compound  space group  theory  result
InNi2  Fd-3m, cubic  PBEsol+SOC  average DOS within approximately ±0.2 eV of the Fermi level 1.299 states/eV per atom
PtNi  R-3m  DFT (r2SCAN)  density 15.74 g/cc; average distance from each atom to its closest neighbor 2.629 Å; a 2.703 Å; c-axis lattice parameter 12.70 Å; Ni-site bond length averaged over the 12 nearest neighbours 2.666 Å